When K4Ba2GeP4 [Cc] is calculated with r²SCAN+rVV10, the calculated band-gap energy is 0.74 eV.
We ran DFT-r2SCAN on the strontium gallium phosphide SrGa2P2 [P2/m, #10] and found that its pressure coefficient of the band gap dE_g/dP is -26.0 meV/GPa, its calculated hydrostatic deformation potential of the gap (dE_g/dlnV) is 1.67 eV and its inverse volume compressibility is 64.2 GPa.
When the platinum gold telluride Pt2AuTe3 [P-3m1, #164] is calculated with DFT-r2SCAN, the ε_2 at 0.5 eV excluding the intraband (Drude) term is 44, the ε_2 at 0.75 eV excluding the intraband (Drude) term is 44, the ε_2 at 1 eV excluding the intraband (Drude) term is 30, the ε_2 at 1.25 eV excluding the intraband (Drude) term is 27, the ε_2 at 1.5 eV excluding the intraband (Drude) term is 33 and the ε_2 at 2 eV excluding the intraband (Drude) term is 30.
When the rubidium copper bromide RbCuBr3 [I4/mmm, #139] is calculated with r²SCAN+U+rVV10, the ε_2 at 3 eV excluding the intraband (Drude) term is 0.32 and the ε_2 at 5 eV excluding the intraband (Drude) term is 0.81.